Calculated properties

Within PBEsol on r2SCAN geometries, dissolved Pd in ZrSi2 (Cmcm) (rich limits set by the pure elements or spontaneous vacancies, ignoring other compounds) (remark: not checked against measurements) is found to have an equilibrium interstitial diffusion activation energy Q in the Zr-rich limit, measured from its lowest-energy site of 3.92 eV and an equilibrium interstitial diffusion activation energy Q in the Si-rich limit, measured from its lowest-energy site of 2.78 eV.
Dissolved Sb in Pd2Si (P-62m) (rich limits set by the pure elements or spontaneous vacancies, ignoring other compounds) was studied in r2SCAN (remark: not checked against measurements; a lower, disordered structure isn't counted; this route is in doubt), where its equilibrium interstitial diffusion activation energy Q in the Pd-rich limit, measured from its lowest-energy site equals 5.57 eV and its equilibrium interstitial diffusion activation energy Q in the Si-rich limit, measured from its lowest-energy site equals 3.49 eV.
Within r2SCAN, dissolved Mo in ZrC (Fm-3m) (rich limits set by the pure elements or spontaneous vacancies, ignoring other compounds) (remark: not checked against measurements) is found to have an equilibrium interstitial diffusion activation energy Q in the Zr-rich limit, measured from its lowest-energy site of 8.15 eV and an equilibrium interstitial diffusion activation energy Q in the C-rich limit, measured from its lowest-energy site of 9.30 eV.
Within PBEsol on r2SCAN geometries, Mn dissolved in molybdenum monocarbide (MoC) (P-6m2) (rich limits set by the pure elements or spontaneous vacancies, ignoring other compounds) (remark: not checked against measurements) is found to have an equilibrium interstitial diffusion activation energy Q in the Mo-rich limit, measured from its lowest-energy site of 6.21 eV and an equilibrium interstitial diffusion activation energy Q in the C-rich limit, measured from its lowest-energy site of 6.66 eV.
Within optB86b-vdW on r2SCAN geometries, Re dissolved in dinickel silicide (Ni2Si) (Pnma) (rich limits set by the pure elements or spontaneous vacancies, ignoring other compounds) (remark: not checked against measurements; this route is in doubt) is found to have an equilibrium interstitial diffusion activation energy Q in the Ni-rich limit, measured from its lowest-energy site of 4.73 eV and an equilibrium interstitial diffusion activation energy Q in the Si-rich limit, measured from its lowest-energy site of 5.53 eV.
Within r2SCAN, Rh dissolved in hafnium mononitride (HfN) (Fm-3m) (rich limits set by the pure elements or spontaneous vacancies, ignoring other compounds) (remark: not checked against measurements) is found to have an equilibrium interstitial diffusion activation energy Q in the Hf-rich limit, measured from its lowest-energy site of 6.27 eV and an equilibrium interstitial diffusion activation energy Q in the N-rich limit, measured from its lowest-energy site of 6.95 eV.
Na dissolved in titanium monocarbide (TiC) (Fm-3m) (rich limits set by the pure elements or spontaneous vacancies, ignoring other compounds) was studied in RPBE on r2SCAN geometries (remark: not checked against measurements), where its equilibrium interstitial diffusion activation energy Q in the Ti-rich limit, measured from its lowest-energy site equals 4.02 eV and its equilibrium interstitial diffusion activation energy Q in the C-rich limit, measured from its lowest-energy site equals 4.52 eV.
V dissolved in trinickel silicide (Ni3Si) (Pm-3m) (rich limits set by the pure elements or spontaneous vacancies, ignoring other compounds) was studied in RPBE on r2SCAN geometries (remark: not checked against measurements), where its equilibrium interstitial diffusion activation energy Q in the Ni-rich limit, measured from its lowest-energy site equals 5.02 eV and its equilibrium interstitial diffusion activation energy Q in the Si-rich limit, measured from its lowest-energy site equals 4.27 eV.
Within RPBE on r2SCAN geometries, dissolved Fe in W (Pm-3n) (remark: the same calculation in r2SCAN missed its lab check) is found to have a Q_int (equilibrium, from the most stable site) of 4.91 eV.
Within PBEsol on r2SCAN geometries, Cr dissolved in titanium disilicide (TiSi2) (Fddd) (rich limits set by the pure elements or spontaneous vacancies, ignoring other compounds) (remark: not checked against measurements; this route is in doubt) is found to have an equilibrium interstitial diffusion activation energy Q in the Ti-rich limit, measured from its lowest-energy site of 2.50 eV and an equilibrium interstitial diffusion activation energy Q in the Si-rich limit, measured from its lowest-energy site of 4.51 eV.
Dissolved Hf in WN (Pm-3m) (rich limits set by the pure elements or spontaneous vacancies, ignoring other compounds) was studied in r2SCAN (remark: not checked against measurements; this route is in doubt), where its equilibrium interstitial diffusion activation energy Q in the W-rich limit, measured from its lowest-energy site equals 6.30 eV and its equilibrium interstitial diffusion activation energy Q in the N-rich limit, measured from its lowest-energy site equals 7.09 eV.
Dissolved Si in Hf (P63/mmc) was studied in r2SCAN (remark: this method missed its lab check), where its Q_int (equilibrium, from the most stable site) equals 2.40 eV.
Within optB86b-vdW on r2SCAN geometries, Mo dissolved in nickel disilicide (NiSi2) (Fm-3m) (rich limits set by the pure elements or spontaneous vacancies, ignoring other compounds) (remark: not checked against measurements; this route is in doubt) is found to have an equilibrium interstitial diffusion activation energy Q in the Ni-rich limit, measured from its lowest-energy site of 5.11 eV and an equilibrium interstitial diffusion activation energy Q in the Si-rich limit, measured from its lowest-energy site of 5.11 eV.
Sn dissolved in niobium mononitride (NbN) (P-6m2) (rich limits set by the pure elements or spontaneous vacancies, ignoring other compounds) was studied in RPBE on r2SCAN geometries (remark: not checked against measurements), where its equilibrium interstitial diffusion activation energy Q in the Nb-rich limit, measured from its lowest-energy site equals 11.35 eV and its equilibrium interstitial diffusion activation energy Q in the N-rich limit, measured from its lowest-energy site equals 13.26 eV.
Within PBEsol on r2SCAN geometries, Ta dissolved in tungsten monocarbide (WC) (P-6m2) (rich limits set by the pure elements or spontaneous vacancies, ignoring other compounds) (remark: not checked against measurements; this route is in doubt) is found to have an equilibrium interstitial diffusion activation energy Q in the W-rich limit, measured from its lowest-energy site of 15.23 eV and an equilibrium interstitial diffusion activation energy Q in the C-rich limit, measured from its lowest-energy site of 15.72 eV.
Within PBEsol on r2SCAN geometries, Na dissolved in rhodium monosilicide (RhSi) (Pnma) (rich limits set by the pure elements or spontaneous vacancies, ignoring other compounds) (remark: not checked against measurements) is found to have an equilibrium interstitial diffusion activation energy Q in the Rh-rich limit, measured from its lowest-energy site of 3.88 eV and an equilibrium interstitial diffusion activation energy Q in the Si-rich limit, measured from its lowest-energy site of 3.71 eV.
Li dissolved in tantalum metal (Ta) (Im-3m) was studied in r2SCAN (remark: this method missed its lab check; this route is in doubt), where its Q_int (equilibrium, from the most stable site) equals 2.29 eV.
Within PBEsol on r2SCAN geometries, Nb dissolved in cobalt disilicide (CoSi2) (Fm-3m) (rich limits set by the pure elements or spontaneous vacancies, ignoring other compounds) (remark: not checked against measurements) is found to have an equilibrium interstitial diffusion activation energy Q in the Co-rich limit, measured from its lowest-energy site of 2.87 eV and an equilibrium interstitial diffusion activation energy Q in the Si-rich limit, measured from its lowest-energy site of 2.59 eV.
Within r2SCAN, dissolved Sb in Ti5Si3 (P63/mcm) (rich limits set by the pure elements or spontaneous vacancies, ignoring other compounds) (remark: not checked against measurements) is found to have an equilibrium interstitial diffusion activation energy Q in the Ti-rich limit, measured from its lowest-energy site of 4.89 eV and an equilibrium interstitial diffusion activation energy Q in the Si-rich limit, measured from its lowest-energy site of 3.06 eV.
Within r2SCAN, Pt dissolved in titanium monosilicide (TiSi) (Pnma) (rich limits set by the pure elements or spontaneous vacancies, ignoring other compounds) (remark: not checked against measurements) is found to have an equilibrium interstitial diffusion activation energy Q in the Ti-rich limit, measured from its lowest-energy site of 5.92 eV and an equilibrium interstitial diffusion activation energy Q in the Si-rich limit, measured from its lowest-energy site of 4.32 eV.
Mg dissolved in hafnium monocarbide (HfC) (Fm-3m) (rich limits set by the pure elements or spontaneous vacancies, ignoring other compounds) was studied in r2SCAN (remark: not checked against measurements), where its equilibrium interstitial diffusion activation energy Q in the Hf-rich limit, measured from its lowest-energy site equals 5.48 eV and its equilibrium interstitial diffusion activation energy Q in the C-rich limit, measured from its lowest-energy site equals 6.93 eV.
Within PBEsol on r2SCAN geometries, Ga dissolved in titanium mononitride (TiN) (Fm-3m) (rich limits set by the pure elements or spontaneous vacancies, ignoring other compounds) (remark: not checked against measurements) is found to have an equilibrium interstitial diffusion activation energy Q in the Ti-rich limit, measured from its lowest-energy site of 8.47 eV and an equilibrium interstitial diffusion activation energy Q in the N-rich limit, measured from its lowest-energy site of 11.00 eV.
Fe dissolved in molybdenum mononitride (MoN) (Pnma) (rich limits set by the pure elements or spontaneous vacancies, ignoring other compounds) was studied in r2SCAN (remark: not checked against measurements; the perfect host can distort, which makes this less sure; this route is in doubt), where its equilibrium interstitial diffusion activation energy Q in the Mo-rich limit, measured from its lowest-energy site equals 6.93 eV and its equilibrium interstitial diffusion activation energy Q in the N-rich limit, measured from its lowest-energy site equals 7.95 eV.
In dissolved in Nb4N3 (I4/mmm) (rich limits set by the pure elements or spontaneous vacancies, ignoring other compounds) was studied in RPBE on r2SCAN geometries (remark: not checked against measurements), where its equilibrium interstitial diffusion activation energy Q in the Nb-rich limit, measured from its lowest-energy site equals 6.69 eV and its equilibrium interstitial diffusion activation energy Q in the N-rich limit, measured from its lowest-energy site equals 8.06 eV.
Within r2SCAN, dissolved V in TaN (P-62m) (rich limits set by the pure elements or spontaneous vacancies, ignoring other compounds) (remark: not checked against measurements; may not be converged with the cell's size; this route is in doubt) is found to have an equilibrium interstitial diffusion activation energy Q in the Ta-rich limit, measured from its lowest-energy site of 8.67 eV and an equilibrium interstitial diffusion activation energy Q in the N-rich limit, measured from its lowest-energy site of 11.37 eV.
Within PBEsol on r2SCAN geometries, dissolved Nb in Ta2C (P-3m1) (rich limits set by the pure elements or spontaneous vacancies, ignoring other compounds) (remark: not checked against measurements; a lower, disordered structure isn't counted; this route is in doubt) is found to have an equilibrium interstitial diffusion activation energy Q in the Ta-rich limit, measured from its lowest-energy site of 10.57 eV and an equilibrium interstitial diffusion activation energy Q in the C-rich limit, measured from its lowest-energy site of 11.57 eV.
Mn dissolved in Ta4N5 (I4/m) (rich limits set by the pure elements or spontaneous vacancies, ignoring other compounds) was studied in optB86b-vdW on r2SCAN geometries (remark: not checked against measurements), where its equilibrium interstitial diffusion activation energy Q in the Ta-rich limit, measured from its lowest-energy site equals 5.27 eV and its equilibrium interstitial diffusion activation energy Q in the N-rich limit, measured from its lowest-energy site equals 6.44 eV.
Within r2SCAN, Sb dissolved in niobium(IV) carbide (NbC) (Fm-3m) (rich limits set by the pure elements or spontaneous vacancies, ignoring other compounds) (remark: not checked against measurements; this route is in doubt) is found to have an equilibrium interstitial diffusion activation energy Q in the Nb-rich limit, measured from its lowest-energy site of 10.93 eV and an equilibrium interstitial diffusion activation energy Q in the C-rich limit, measured from its lowest-energy site of 10.99 eV.